DFT results

r2SCAN meta-GGA gives Ta substituting for Cu at the Σ5 (310)[001] symmetric tilt grain boundary in θ-CuAl2 (substituting for Cu 2.5 Å from the boundary plane, one solute atom per 0.91 nm²) (remark: not checked against measurements; the solute has traded sites with a host atom; the solute relaxes over 1 Å off that site) a segregation energy relative to a substitutional site in bulk CuAl2 (negative = favorable segregation) of -1.26 eV.